Computed values

We ran HSE06 (partly with r²SCAN force constants) + T-matrix and Boltzmann transport on Zr_Al in zinc-blende AlP (charge +1, defect conc. 1E20 cm-3, w/o free-carrier scattering) (remark: the same calculation in r2SCAN missed its lab check on dopants that give free carriers; the defect's scattering is probably a little low; from a small supercell, whose images affect the defect strongly) and found that its average inverse relaxation time for phonon-defect scattering at 1 THz is 0.53 ns⁻¹, its average inverse relaxation time for phonon-defect scattering at 1.5 THz is 4.2 ns⁻¹, its average inverse relaxation time for phonon-defect scattering at 2 THz is 38 ns⁻¹, its average inverse relaxation time for phonon-defect scattering at 3 THz is 150 ns⁻¹, its average inverse relaxation time for phonon-defect scattering at 4 THz is 100 ns⁻¹ and its average inverse relaxation time for phonon-defect scattering at 6 THz is 76 ns⁻¹. We ran HSE06 (partly with r²SCAN force constants) + T-matrix and Boltzmann transport on Mo_Al in alpha-Al2O3 (space group R-3c, No. 167) (charge +3, defect conc. 1E20 cm-3, w/o free-carrier scattering) (remark: the same calculation in r2SCAN missed its lab check on dopants that give free carriers; the defect's scattering is probably a little low) and found that its average inverse relaxation time for phonon-defect scattering at 2 THz is 2.8 ns⁻¹, its average inverse relaxation time for phonon-defect scattering at 3 THz is 32 ns⁻¹, its average inverse relaxation time for phonon-defect scattering at 4 THz is 360 ns⁻¹, its average inverse relaxation time for phonon-defect scattering at 6 THz is 190 ns⁻¹, its average inverse relaxation time for phonon-defect scattering at 8 THz is 210 ns⁻¹ and its average inverse relaxation time for phonon-defect scattering at 12 THz is 200 ns⁻¹.